With LC-ωPBE-D3(BJ)/SMD//B3LYP-D4 with no outer waters, we obtain for Hg(C2H3O2)(H2O)3+ + C2H3O2- = Hg(C2H3O2)2(H2O)2 + H2O (aqueous) (ligand, in any protonation state: acetate) (remark: the same calculation in ωB97M-V/SMD missed its lab check; the method's mean absolute error on like measurements is 10.4 log units) a binding constant expressed as log10 K at 25 °C of 11.0.
Calculations on the copper–indium complex (Cu_i–In_Hf) in baddeleyite-type hafnium(IV) oxide (charge 0, atom: O with 1 Cu at 2.05 Å, 3 Hf at 2.18 to 2.28 Å and 1 In at 2.31 Å, 2.1 Å from the defect) with r2SCAN meta-GGA yield an O Bader charge q (ground state) of -1.33 e and a change in O Bader charge relative to the perfect crystal of 0.03 e.
Calculations on a surface Al atom (bonded to 3 N, and to F of the adsorbate; 1.8 Å below the adsorbate-free surface's top heavy atom) beside reacted WF6 (split into F5H2NW (with NH2 from the slab, on N) and F (on Al)) on NH2/H-terminated AlN(10-10) (one NH2 on each top-layer Al, one H on each top-layer N) (adsorbate coverage of 1.08 per nm²) with PBEsol ΔSCF on r²SCAN+rVV10 geometries (remark: its lab check passed, but had no case like this; other products may be lower) yield a ΔEB(Al 2p3/2) relative to the substrate line of 0.31 eV.
Calculations on interstitial H (charge +1; 6.9 Å into the amorphous InGaZn4O7 from the interface; nearest its centre are H at 0.0 Å, O at 1.0 Å and O at 2.1 Å) in a stack of non-crystalline Al2O3 layer over a non-crystalline InGaZn4O7 underlayer with PBEsol on HSE06 geometries (remark: atoms' shifts narrowly missed their lab check; one small model of the interface; atoms move off their sites) yield an initial-state contribution to the defect-induced Zn 2p binding-energy shift of an atom 2.7 Å from the defect's center of 0.40 eV, an initial-state contribution to the defect-induced Ga 2p binding-energy shift of an atom 2.8 Å from the defect's center of 0.21 eV, an initial-state ΔBE(O 1s) due to the defect (single atom, lower ΔBE of 2 site types 2.8 Å from defect center) of 0.05 eV, an initial-state O 1s BE shift due to the defect for the atom with the higher of 2 distinct values 2.8 Å from its center of 0.62 eV, an initial-state contribution to the defect-induced In 3d binding-energy shift of an atom 2.8 Å from the defect's center of 0.29 eV and an initial-state contribution to the defect-induced O 1s binding-energy shift of an atom 2.9 Å from the defect's center of 0.22 eV.
Calculations on the reaction Si2H6* → SiH3SiH2* + H* on Ru/Si-terminated CsCl-type RuSi(110) precovered with 14.4 Si per nm² (surface cell area 0.97 nm²) with r²SCAN+rVV10//rev-vdW-DF2 (remark: the same calculation in rev-vdW-DF2 missed its lab check on clean surfaces' barriers; it binds differently on the clean surface) yield a ΔEa,app (covered − clean), with gas-phase reference states of 2.85 eV.
With DFT-LDA, we obtain for Al-doped rocksalt Zn0.67Mg0.33O with Al on 4.17% of cation sites and charge-compensating cation vacancies on 2.08% (cell and ions relaxed to zero stress, single Zn29Mg16Al2O48 SQS cell) (remark: the same calculation in r2SCAN+rVV10 missed its lab check) an E − Ewz of 13.4 meV per formula unit.
Calculations on the reaction Al(CH3)2* → AlCH3* + CH3* (decomposition of an adsorbed fragment; the group's CH3 moves to a surface Ga atom that is bonded to its site, and its Al atom bonds to a surface Ga atom that is bonded to its site) at two bonded surface atoms (Ga-CH3 and Sb-Al(CH3)2) on otherwise uncovered (110) surface of GaSb (1.58 nm² surface cell) with r²SCAN+rVV10 (remark: the surface rearranged as it relaxed) yield a d(C–Ga) at the TS (bond formed) of 2.04 Å, a d(Al–Ga) at the TS (bond formed) of 2.67 Å, a TS bond length of the Al–C bond that is cleaved of 2.70 Å and a lower bound on the magnitude of the imaginary frequency at the transition state of 77 cm^-1.
With B3LYP-D4/C-PCM, we obtain for the aqueous cleavage of the Si-O bond of Si(OSiH3)F2-OSiH3 (a cluster model of SiO2) by acid hydrolysis with H3O⁺ (6 further explicit waters, etchant at 1 mol/L, associative path) (remark: this method missed its lab check; probably too high, as the hydronium must stay beside the bond) a Gibbs energy change at 25 °C on going from the structure at the foot of the ωB97M-V barrier to the one at its top of 59.4 kJ/mol.
With r²SCAN+rVV10, we obtain for the reaction AsH2C(CH3)3(g) + CH3* → AsHC(CH3)3* + CH4(g) (exchange with a surface group; the molecule's H atom bonds to the surface group's C atom, and the rest of the molecule stays on the surface) at a surface In atom on otherwise clean InSb(110) (a neighbouring Sb bears H, 1.80 nm² cell) a d(H–C) at the TS (bond formed) of 1.47 Å, a TS bond length of the As–H bond that is cleaved of 1.83 Å, a TS bond length of the In–C bond that is cleaved of 2.39 Å and a lower bound on the magnitude of the imaginary frequency at the transition state of 1226 cm^-1.
With harmonic transition-state theory on optB88-vdW//rev-vdW-DF2, we obtain for Al(C2H5)3Cl* + RuCl3* → Al(C2H5)2Cl* + Ru(C2H5)Cl3* on RuAl(110) (Al/Ru termination) (remark: the same calculation in rev-vdW-DF2 missed its lab check on barriers; the barrier may be far too high, as the path may not begin at the reactant's lowest pose; no saddle, as the path falls straight to the products) a log10 of the backward rate constant in site⁻¹ s⁻¹ at 300 °C and unit coverages of -2.6.
Calculations on Nb–iPr bond cleavage in gaseous Nb(iPr)F4 to form NbF4 and iPr with ωB97M-V//ωB97X-D3(BJ) (remark: not checked against measurements) yield a BDE at 0 K of 2.06 eV.
With PBEsol on rescaled r²SCAN geometries, we obtain for the defect pair of platinum and off-center oxygen, each replacing one nickel atom, in nickel monosilicide (space group No. 62) (MnP-type structure, 96-site supercell) (remark: not checked against measurements; may include binding to the vacancy beside O; the interaction reaches far, so further shells and periodic images may matter; only an order of magnitude, with no vibrational entropy) a log10 of the equilibrium association constant K = [XY]/([X][Y]) in dilute solution at 100 °C (pair and free-solute concentrations per host atom) of 2.6 and a log10 of the equilibrium association constant K = [XY]/([X][Y]) in dilute solution at 400 °C (pair and free-solute concentrations per host atom) of 2.0.
Calculations on an O atom (bonded to 2 Ga and 1 Zn; 2.27 Å from the defect) at interstitial H (charge -1; as a hydroxyl; nearest metals Ga at 2.4 Å, Ga at 2.6 Å, Zn at 2.7 Å, Ga at 3.0 Å and Ga at 3.2 Å) in amorphous Ga-Zn oxide (Ga:Zn = 5:1) with r2SCAN meta-GGA (remark: such values missed their lab check; a learned potential made the glass; metals trap two of the electrons; includes a lasting rearrangement of the glass) yield a ¹⁷O quadrupolar coupling constant C_Q of 5.59 MHz and a quadrupole asymmetry parameter η of 0.60.
With GGA-PBEsol, we obtain for the band of the antisymmetric W-C stretch of C bonded to O and three W (mixed with the skeletal bend at C bonded to O and three W; the lower in wavenumber of 2 such; one mode per cell) at the reacting site after the step Mo(CO)6 → Mo(CO)5* + CO* on clean W(110) surface (cell area 1.1 nm²) (remark: such values missed their lab check in r2SCAN+rVV10; the product may have lower forms) a harmonic wavenumber of 347 cm^-1.
Calculations on the Mo_Si substitutional defect near the interface of amorphous SiO2 on 1L MoS2 (site in the amorphous SiO2 film, 6.9 Å off interface 2, CN = 4 (O)) with HSE06+D3(BJ) (remark: one site in one model; includes a wider rearrangement of the stack; this method missed its lab check) yield an effective correlation energy U_eff at charge state 0 of 2.98 eV.
Calculations on an O atom (bonded to 1 In, 1 Ga and 2 Zn; 2.99 Å from the defect) at interstitial H (charge -1; as H on metal; nearest metals Ga at 1.6 Å, Zn at 2.7 Å, Ga at 3.1 Å, Ga at 3.2 Å and Zn at 3.3 Å) in amorphous indium gallium zinc oxide with an atomic ratio of In:Ga:Zn = 1:4:1 with HSE06 on r²SCAN geometries (remark: such values missed their lab check; a learned potential made the glass; usually not the lowest form at this charge; the sign means little, as η is near 1) yield a ¹⁷O quadrupolar coupling constant C_Q of 1.85 MHz.
Calculations on the reaction MoCp2* + H* → Mo(Cp)* + CpH* on Si-terminated hexagonal MoSi2(10-11) with harmonic transition-state theory on RPBE//rev-vdW-DF2 (remark: the surface itself rearranges; the path may rise further; only an estimate, as no saddle converged) yield a common logarithm of the rate constant of the forward reaction in s⁻¹ per site, at 200 °C and unit coverages of 0.1, a common logarithm of the rate constant of the forward reaction in s⁻¹ per site, at 300 °C and unit coverages of 2.5 and a common logarithm of the rate constant of the forward reaction in s⁻¹ per site, at 400 °C and unit coverages of 4.2.
Calculations on the reaction HCOOH* → COOH* + H* on Ru(0001) precovered with 1.3 hfac per nm² (1.59 nm² cell, hfac: hexafluoroacetylacetonate) with RPBE//rev-vdW-DF2 yield an ETS − E(separately adsorbed products) of 0.98 eV.
Calculations on the aqueous HO2⁻ etching step that cleaves the Si-O bond of Si(CH3)2(OH)-OSiH3 (low-k organosilicate cluster model) while keeping the O-O bond of HO2⁻ (plus 3 explicit H2O, etchant conc. 1 M, proceeding associatively) with LC-ωPBE-D3(BJ)/SMD//B3LYP-D4 (remark: this method missed its lab check; the change with temperature is unreliable) yield a base-10 logarithm of the per-bond Eyring rate in s⁻¹ at 80 °C and an etchant concentration of 1 mol L⁻¹ of 2.3.
Calculations on layered hexagonal phase of ZnO with scandium on 12.5% of the cation sites and a compensating cation-vacancy concentration of 6.25% of those sites, constrained to stay flat (cell and ions relaxed to zero stress, single Zn39Sc6O48 SQS cell) with r²SCAN+rVV10 yield an average Bader charge per Zn atom of 1.31 e, an average Bader charge per Sc atom of 2.05 e and an average Bader charge per O atom of -1.32 e.
With r²SCAN+rVV10, we obtain for a parallel bilayer of CdI2-type ZnI2 sliding from AbC AbC to AbC BcA stacking (sites lettered from the bottom, anions in capitals) (remark: not checked against measurements) a binding energy between the layers in AbC AbC stacking of 12.69 meV/Å^2.
Calculations on the ligand transfer F* + ZrCl4 → Cl* + ZrFCl3, which hands Cl to a top La atom (originally bonded to 9 F) on LaF3 (0001) (1.33 nm² surface cell) with r²SCAN+rVV10 (remark: this method missed its lab check on barriers; a higher saddle may lie on the way; a lower path may exist) yield an activation energy Ea, referenced to the adsorbed state of 0.59 eV, a ΔETS (relative to the separated reactants) of -1.54 eV, an activation energy of the reverse reaction, measured from the adsorbed products of 0.56 eV and a maximum energy climb along the path through desorption, from any state to a later one of 1.77 eV.
Calculations on the gas-phase protolysis Mo((CH3)3CN)2(N(CH3)2)2 + HCOOH → Mo((CH3)3CN)2(N(CH3)2)(HCOO) + HN(CH3)2 with ωB97X-D3(BJ) yield a length of the new molybdenum–oxygen bond in the first reaction product of 2.04 Å, a Mayer bond order of the new Mo-O bond in the first product of 0.77, a Mo Hirshfeld charge (first product) of 0.79 e, a r_H–N (new bond in product 2) of 1.01 Å and a Mayer bond order (MBO) of the newly formed H–N bond in the second product of 0.98.
Calculations on the reaction Si-O + H2 → Si-H + H-O of one molecule with one Si-O bond in vitreous Zn2SiO4 (one reaction site chosen for a low transition state: 1.62 Å bond, attacked Si 4-fold coordinated by O, leaving O linked to 1 Si and 2 Zn, making angles of 120° and 141° with the bond) with transition-state theory on r²SCAN+rVV10 (remark: not checked against measurements; a learned potential made the glass; other bonds change too; the search is unsure in glasses with a metal; reducing the cations instead may be far more favourable; rough, as the saddle's unstable mode wasn't resolved; the attacked bond doesn't fully break; no tunnelling or back reaction) yield a log₁₀ k (k in s⁻¹, from the reactant complex, 400 °C) of 4.5, a log10(r/s⁻¹) for the per-bond rate r at 400 °C and an equilibrium gas pressure of 1 bar of -5.2, a log₁₀ k (k in s⁻¹, from the reactant complex, 900 °C) of 7.6 and a log10(r/s⁻¹) for the per-bond rate r at 900 °C and an equilibrium gas pressure of 1 bar of -0.4.
With PBEsol on r²SCAN geometries, we obtain for manganese impurity atoms dissolved in molybdenum hemicarbide (space group No. 60) (element-rich limits at μi = μi(pure element) or where a vacancy formation energy reaches zero, other compounds neglected) (remark: the same calculation in r2SCAN missed its lab check; this route is in doubt) an equilibrium activation energy for diffusion by the Mo vacancy mechanism, relative to its most stable site (Mo-rich limit) of 5.51 eV and an equilibrium Ea for Mo-vacancy-assisted diffusion from the ground-state site, C-rich of 5.21 eV.
Calculations on an Al atom (bonded to 3 H and N, and to 3 Mo of the surface) of intact adsorbed AlH3(NMe3) on clean Mo(110) surface (adsorbate coverage of 0.89 per nm²) with r²SCAN+rVV10 (remark: at best metastable, as a reacted form is lower) yield a minimum bond distance r_min(Al–H) of 1.78 Å, a length of the longest aluminum–hydrogen bond of 1.79 Å, a length of the Al–N bond of 1.99 Å, a smallest r(Al–Mo) to a substrate atom of 2.58 Å, an Al-Mo bond length to surface (max) of 2.63 Å and a height above the topmost non-hydrogen atom of the adsorbate-free surface of 2.0 Å.
Calculations on a free-standing ZrO2 slab (parent phase: polar orthorhombic Pca21, orientation: (001), cation layers: 6) (polar axis ∥ c, per 1×2 cell of 53 Å²: 2 OH⁻ on the positive face, 2 H⁺ on the negative face, 2 La-for-Zr substitutions, 1 O vacancy, with La in the surface cation layer at the positive end of the polarization) with PBEsol on r²SCAN+rVV10 geometries (remark: not checked against measurements) yield a La dissolution energy from hexagonal-phase La2O3, with monoclinic ZrO2 as by-product of -0.681 eV per La.
Calculations on the silicon–silicon complex (Si_Ga–Si_Ga) in gallium monophosphide (charge +1, C2v symmetry, local vibrational mode: the 4th highest of 6, shared by the defect's Si and Si) with r2SCAN meta-GGA yield a proportion of the vibrational mode's kinetic energy carried by the other atom of the defect's Si pair of 0.26, a fraction of the mode's kinetic energy on one of the two Si atoms of the defect of 0.25, a greater of the fractional contributions to the mode kinetic energy from the 2 P neighbours 2.29 Å away from the Si of the defect of 0.10, a squared amplitude of the normalised mass-weighted eigenvector on a P atom 2.29 Å from the defect Si, smaller of 2 such values of 0.10, a kinetic energy fraction of the mode localised on the largest contributor of the 4 P neighbours at 2.28 Å from the defect Si of 0.06 and a fraction of the mode's kinetic energy on a P atom 2.28 Å from the defect's Si atom (2nd largest fraction among 4 such atoms) of 0.06.
Calculations on vacancy-assisted chromium migration in vanadium aluminium carbide (space group No. 194) (substituting for Al, as a complex with a vacant Al site) with PBEsol on r²SCAN geometries (remark: the same calculation in r2SCAN missed its lab check; diffusion in real samples may be far faster) yield a diffusion activation energy at the equilibrium vacancy concentration, bulk Al reference of 4.04 eV.
With rev-vdW-DF2, we obtain for bilayer CdI2 stacked AbC AcB with one layer rotated in plane by 180° (stacking listed bottom to top, anions in uppercase) (remark: not checked against measurements) a Δφ (electrostatic potential in vacuum, above minus below) of 8.1 mV, an interlayer shear mode of rigid layers of 11.9 cm^-1, an ω_LBM (rigid layers) of 22.5 cm^-1 and an electrostatic potential offset Δφ of the upper layer relative to the lower (averaged over atomic positions) of 9.4 mV.
With HSE06 hybrid DFT, we obtain for ruthenium incorporated on the aluminum sublattice in magnesium aluminium oxide spinel (space group No. 227) a PL FWHM (300 K, electron capture, initial charge +1) of 0.73 eV.
Calculations on the silicon–silicon complex (Si_Hf–Si_Hf) in hafnium(IV) silicate (space group No. 141) (charge +3, C1 symmetry, atom: the other of the defect's two Si, with 4 O as neighbours) with r2SCAN meta-GGA (remark: further local modes may be missing) yield a largest principal self-force constant with all other atoms frozen of 57.7 eV/Å², an on-site force constant along the intermediate principal axis (all other atoms fixed) of 42.9 eV/Å² and an on-site force constant along the softest direction (all other atoms fixed) of 32.2 eV/Å².